* ScO(OH) (R-3m), (0001) surface: r2SCAN+rVV10 semilocal ionisation energy 4.35 eV, semilocal electron affinity -0.44 eV
* Cs2NaAlAs2 (Ibam), (100) surface: r2SCAN+rVV10 (remark: a learned potential puts a cut that couldn't be used 0.08 J/m² lower) semilocal ionisation energy 2.55 eV, semilocal electron affinity 0.80 eV
* GeSi11C12 (Pmc21), (010) surface, against: water: r2SCAN+rVV10 semilocal ionisation energy 5.47 eV, semilocal electron affinity 3.07 eV
* (0 1 1)-oriented Ba3AlO3NH2 surface (Pnma): r2SCAN+rVV10 (remark: about 0.5 eV less on a face of like energy) semilocal ionisation energy 3.17 eV, semilocal electron affinity -0.50 eV
* (0 1 0)-oriented BeGeN2 surface (Pna2_1): r2SCAN semilocal ionisation energy 6.42 eV, semilocal electron affinity 2.28 eV
* (01-12)-oriented 3R-LaCuO2 surface, against: GaAs: r2SCAN+rVV10 semilocal ionisation energy 4.47 eV, semilocal electron affinity 1.74 eV
* (1 0 0)-oriented Li2MgB4C4 surface (P2/c): r2SCAN+rVV10 semilocal ionisation energy 2.05 eV, semilocal electron affinity 0.77 eV
* (2 0 1)-oriented LaHfTaO6 surface (P2_12_12_1), against: GaAs: r2SCAN semilocal ionisation energy 6.43 eV, semilocal electron affinity 1.89 eV
* Zn6SbIO12 (R-3), (11-20) surface: r2SCAN+rVV10 semilocal ionisation energy 6.74 eV, semilocal electron affinity 4.82 eV
* (0001)-oriented Li2HfI6 surface (R-3): r2SCAN+rVV10 semilocal ionisation energy 6.28 eV, semilocal electron affinity 3.98 eV
* (1 1 0)-oriented GaAsO4 surface (P2/c): r2SCAN+rVV10 semilocal ionisation energy 9.02 eV, semilocal electron affinity 6.52 eV
* (1 0 1)-oriented Li5SbTe surface (P4/mmm): r2SCAN+rVV10 semilocal ionisation energy 3.24 eV, semilocal electron affinity 2.10 eV
* (11-20)-oriented RaBON surface (R-3c): r2SCAN+rVV10 (remark: about 2.1 eV more on a face of like energy; the crystal distorts in a learned potential) semilocal ionisation energy 1.64 eV, semilocal electron affinity -1.03 eV
* (0 0 1)-oriented LiTlBa2Mg4W2O8(PO4)4 surface (C2): r2SCAN semilocal ionisation energy 9.71 eV, semilocal electron affinity 6.86 eV
* (1 1 -2)-oriented Sc2GaAlO6 surface (P2_1/c), against: SiC: r2SCAN semilocal ionisation energy 7.66 eV, semilocal electron affinity 2.38 eV
* (1 0 0)-oriented NiGaF7 surface (P2_1/c): r2SCAN+rVV10 (remark: the crystal distorts in a learned potential) semilocal ionisation energy 10.66 eV, semilocal electron affinity 10.31 eV
* (0001)-oriented KTiIO6 surface (P312): r2SCAN+rVV10 semilocal ionisation energy 5.64 eV, semilocal electron affinity 3.06 eV
* (1 0 0)-oriented La4Si2AsO8Cl surface (P2_1/m): r2SCAN+rVV10 (remark: about 0.7 eV less on a face of like energy) semilocal ionisation energy 4.23 eV, semilocal electron affinity 1.85 eV
* PbZnH6F12 (R-3), (10-11) surface: r2SCAN+rVV10 (remark: a learned potential puts a cut that couldn't be used 0.23 J/m² lower) semilocal ionisation energy 9.69 eV, semilocal electron affinity 5.76 eV
* Na2SO4 (P6222), (10-11) surface: r2SCAN+rVV10 (remark: a learned potential puts a cut that couldn't be used 0.06 J/m² lower) semilocal ionisation energy 5.52 eV, semilocal electron affinity 0.37 eV
* (0001)-oriented PbO2 surface (P-3m1): r2SCAN+rVV10 semilocal ionisation energy 8.16 eV, semilocal electron affinity 7.65 eV
* (0001)-oriented NiRe2O8 surface (P-3m1): r2SCAN+rVV10 semilocal ionisation energy 8.22 eV, semilocal electron affinity 5.29 eV
* NaSi2(AsO4)3 (R-3), (10-14) surface: r2SCAN+rVV10 semilocal ionisation energy 8.21 eV, semilocal electron affinity 3.85 eV
* Y2MgZrO6 (P21/c), (11-2) surface, against: GaAs: r2SCAN (remark: about 0.5 eV less on a face of like energy) semilocal ionisation energy 7.08 eV, semilocal electron affinity 1.92 eV